Simulation summary

the gas-phase ligand exchange HfI4 + In(CH3)3 → Hf(CH3)I3 + In(CH3)2I / r2SCAN-D4//ωB97X-D3(BJ) (remark: not checked against measurements) / enthalpy change at 298 K from the separated reactants to the singlet activated complex of step 1 of 2 -13.8 kJ/mol
gas-phase silylation Ir(cod)Cp + SiH4 → Ir(SiH3)(cod) + CpH, cod: 1,5-cyclooctadiene / ωB97M-V//ωB97X-D3(BJ) (remark: not checked against measurements; a lower saddle may exist) / enthalpy change at 298 K from the separated reactants to the singlet activated complex of step 1 of 2 104.2 kJ/mol
gas-phase oxidative addition of HBr to W(CO)5 to form WHBr(CO)5 / PBE0-D3(BJ)//ωB97X-D3(BJ) (remark: the same calculation in ωB97M-V missed its lab check on activation energies; part of the path wasn't followed, so the barrier may be higher) / enthalpy change at 298 K from the separated reactants to the singlet activated complex of step 2 of 2 -57.9 kJ/mol
silylation channel of the gas-phase IrCl(CO)3 + SiHCl3 reaction leading to Ir(SiCl3)(CO)3 + HCl / ωB97M-V//ωB97X-D3(BJ) (remark: not checked against measurements) / enthalpy change at 298 K from the separated reactants to the singlet activated complex of step 1 of 2 37.9 kJ/mol
gas-phase oxygen transfer Ir(hfac)(CO)2 + N2O → IrO(hfac)(CO)2 + N2, hfac: hexafluoroacetylacetonate / PW6B95-D3(BJ)//ωB97X-D3(BJ) (remark: the same calculation in ωB97M-V missed its lab check on activation energies; a far lower saddle may exist) / enthalpy change at 298 K from the separated reactants to the singlet activated complex of step 1 of 2 185.8 kJ/mol
gas-phase ligand exchange MoHCp(CO)3 + AlCl3 → MoHCl(CO)3 + AlCpCl2 / r2SCAN-D4//ωB97X-D3(BJ) (remark: not checked against measurements) / enthalpy change at 298 K from the separated reactants to the singlet activated complex of step 1 of 2 62.0 kJ/mol
the gas-phase ligand exchange HfCl4 + In(CH3)3 → Hf(CH3)Cl3 + In(CH3)2Cl / ωB97M-V//ωB97X-D3(BJ) (remark: not checked against measurements) / enthalpy change at 298 K from the separated reactants to the singlet activated complex of step 2 of 2 -27.1 kJ/mol
gas-phase ligand exchange Rh(EtCp)(cod) + AlH3 → RhH(cod) + AlH2(EtCp), cod: 1,5-cyclooctadiene / PW6B95-D3(BJ)//ωB97X-D3(BJ) (remark: not checked against measurements; one step's saddle wasn't found in DFT) / enthalpy change at 298 K from the separated reactants to the singlet activated complex of step 1 of 2 1.4 kJ/mol
the gas-phase ligand exchange HfF4 + BCl3 → HfClF3 + BCl2F / PW6B95-D3(BJ)//ωB97X-D3(BJ) (remark: not checked against measurements) / enthalpy change at 298 K from the separated reactants to the singlet activated complex of step 2 of 2 -40.6 kJ/mol
gas-phase formation of IrH(CO)3 and SiCl(CH3)3 from IrCl(CO)3 and SiH(CH3)3 via ligand exchange / ωB97M-V//ωB97X-D3(BJ) (remark: not checked against measurements) / enthalpy change at 298 K from the separated reactants to the singlet activated complex of step 1 of 2 17.1 kJ/mol
reaction of gaseous Pt(CH3)2(cod) with GeH4 to give PtH(CH3)(cod) and GeH3CH3, cod: 1,5-cyclooctadiene / PBE0-D3(BJ)//ωB97X-D3(BJ) (remark: not checked against measurements) / enthalpy change at 298 K from the separated reactants to the singlet activated complex of step 1 of 2 52.8 kJ/mol
protolytic elimination of HCl from Nb(OH)3Cl2 + H2O to form Nb(OH)4Cl in the gas phase / ωB97M-V//ωB97X-D3(BJ) (remark: this method missed its lab check on activation energies; DFT didn't confirm the whole path) / enthalpy change at 298 K from the separated reactants to the singlet activated complex of step 1 of 2 -7.1 kJ/mol
gas-phase formation of MoOClF3 and TiCl3F from MoOF4 and TiCl4 via ligand exchange / r2SCAN-D4//ωB97X-D3(BJ) (remark: not checked against measurements; part of the path wasn't followed, so the barrier may be higher) / enthalpy of activation at 298 K measured from the separated reactants along the singlet path 20.2 kJ/mol
exchange reaction MoCl5(g) + Al(N(CH3)2)3(g) → Mo(N(CH3)2)Cl4(g) + Al(N(CH3)2)2Cl(g) / ωB97M-V//ωB97X-D3(BJ) (remark: not checked against measurements) / doublet-path TS enthalpy at 298 K, elementary step 2 of 2, from separated reactants -120.2 kJ/mol
gas-phase ligand exchange Ni(acac)2 + Al(CH3)3 → Ni(acac)(CH3) + Al(acac)(CH3)2, acac: acetylacetonate / PW6B95-D3(BJ)//ωB97X-D3(BJ) (remark: not checked against measurements; a ground state's spin is unsure) / relative enthalpy of the triplet transition state for step 2 of 2 at 298 K (separated reactants = 0) -57.7 kJ/mol
gas-phase formation of WH2Br3 and BH2Br from WHBr4 and BH3 via ligand exchange / ωB97M-V//ωB97X-D3(BJ) (ωB97X-V for some structures) (remark: not checked against measurements; a far lower saddle may exist; strong spin-orbit coupling is left out) / doublet-path TS enthalpy at 298 K, elementary step 2 of 2, from separated reactants -36.0 kJ/mol
gas-phase ligand exchange NiCp(NO) + AlH3 → NiH(NO) + AlH2Cp / PW6B95-D3(BJ)//ωB97X-D3(BJ) (remark: not checked against measurements; spin-contaminated) / enthalpy change at 298 K from the separated reactants to the singlet activated complex of step 1 of 2 -20.8 kJ/mol
protolytic elimination of HCl from W(NH2)2Cl4 + NH3 to form W(NH2)3Cl3 in the gas phase / PW6B95-D3(BJ)//ωB97X-D3(BJ) (remark: the same calculation in ωB97M-V missed its lab check on activation energies) / enthalpy change at 298 K from the separated reactants to the singlet activated complex of step 2 of 2 13.5 kJ/mol
the gas-phase protolysis IrF6 + PH3 → Ir(PH2)F5 + HF / ωB97M-V//ωB97X-D3(BJ) (remark: this method missed its lab check on activation energies; strong spin-orbit coupling is left out) / transition-state enthalpy at 298 K relative to the separated reactants, quartet path, step 1 of 2 -49.5 kJ/mol
gas-phase ligand exchange Ir(Me-amd)(CO)2 + SiH3N(CH3)2 → Ir(N(CH3)2)(CO)2 + SiH3N(C(CH3)(NCH3))(CH3), Me-amd: N,N'-dimethylacetamidinate / PBE0-D3(BJ)//ωB97X-D3(BJ) (remark: not checked against measurements; a far lower saddle may exist) / enthalpy change at 298 K from the separated reactants to the singlet activated complex of step 2 of 2 68.9 kJ/mol
the gas-phase ligand exchange MoOF4 + SiCl4 → MoOClF3 + SiCl3F / PW6B95-D3(BJ)//ωB97X-D3(BJ) (remark: not checked against measurements; part of the path wasn't followed, so the barrier may be higher) / enthalpy of activation at 298 K measured from the separated reactants along the singlet path 66.9 kJ/mol
gas-phase formation of ZrBrCl3 and BBr2Cl from ZrCl4 and BBr3 via ligand exchange / ωB97M-V//ωB97X-D3(BJ) (remark: not checked against measurements) / enthalpy change at 298 K from the separated reactants to the singlet activated complex of step 1 of 2 7.3 kJ/mol
the gas-phase addition Mo((CH3)3CN)2(N(CH3)2)2 + BH3 → MoH(BH2NC(CH3)3)((CH3)3CN)(N(CH3)2)2 / PW6B95-D3(BJ)//ωB97X-D3(BJ) (remark: not checked against measurements) / enthalpy change at 298 K from the separated reactants to the singlet activated complex of step 2 of 2 -82.3 kJ/mol
the gas-phase ligand exchange Ir(EtCp)(CO)2 + AlH3 → IrH(CO)2 + AlH2(EtCp) / PBE0-D3(BJ)//ωB97X-D3(BJ) (remark: not checked against measurements; one step's saddle wasn't found in DFT) / enthalpy change at 298 K from the separated reactants to the singlet activated complex of step 1 of 2 19.1 kJ/mol
gas-phase protolytic ligand exchange between PtCl2(CO)2 and CH3C(O)OH forming Pt(CH3C(O)O)Cl(CO)2 and HCl / PW6B95-D3(BJ)//ωB97X-D3(BJ) (remark: the same calculation in ωB97M-V missed its lab check on activation energies; a run didn't converge) / enthalpy change at 298 K from the separated reactants to the singlet activated complex of step 2 of 2 23.7 kJ/mol
gas-phase ligand exchange NiH(tmeda)Cl + BH3 → NiH2(tmeda) + BH2Cl, tmeda: tetramethylethylenediamine / ωB97M-V//ωB97X-D3(BJ) (remark: not checked against measurements; a ground state's spin is unsure) / relative enthalpy of the triplet transition state for step 1 of 2 at 298 K (separated reactants = 0) -5.5 kJ/mol
gas-phase ligand exchange Ir(Me-amd)(CO)2 + Si2H6 → IrH(CO)2 + CH3NC(CH3)N(CH3)SiH2SiH3, Me-amd: N,N'-dimethylacetamidinate / r2SCAN-D4//ωB97X-D3(BJ) (remark: not checked against measurements) / enthalpy change at 298 K from the separated reactants to the singlet activated complex of step 2 of 2 45.4 kJ/mol
gas-phase formation of MoO2ClI and TiCl3I from MoO2I2 and TiCl4 via ligand exchange / ωB97M-V//ωB97X-D3(BJ) (remark: not checked against measurements) / enthalpy change at 298 K from the separated reactants to the singlet activated complex of step 1 of 2 16.3 kJ/mol
gas-phase ligand exchange between Ta(N(CH3)2)5 and SiH2Cl2 giving Ta(N(CH3)2)4Cl and SiH2ClN(CH3)2 / r2SCAN-D4//ωB97X-D3(BJ) (remark: not checked against measurements) / enthalpy change at 298 K from the separated reactants to the singlet activated complex of step 1 of 2 14.6 kJ/mol
formation of Nb(N(CH3)2)(CH3O)4 and SiH3OCH3 from Nb(CH3O)5 and SiH3N(CH3)2 by gas-phase ligand exchange / PBE0-D3(BJ)//ωB97X-D3(BJ) (remark: not checked against measurements) / enthalpy change at 298 K from the separated reactants to the singlet activated complex of step 2 of 2 -4.0 kJ/mol
gas-phase protolysis Pt(MeCp)(CH3)2I + HI → Pt(MeCp)(CH3)I2 + CH4 / r2SCAN-D4//ωB97X-D3(BJ) (remark: the same calculation in ωB97M-V missed its lab check on activation energies) / enthalpy change at 298 K from the separated reactants to the singlet activated complex of step 1 of 2 82.1 kJ/mol
gas-phase reaction Ru(C2H5)Cp(CO)2 + SiH3NHSiH3 → Ru(N(SiH3)2)Cp(CO)2 + C2H6, second reactant: a molecular model of an imide bridge; surface modeled: silicon nitride / PW6B95-D3(BJ)//ωB97X-D3(BJ) (remark: not checked against measurements; one step's saddle wasn't found in DFT) / enthalpy change at 298 K from the separated reactants to the singlet activated complex of step 1 of 2 188.1 kJ/mol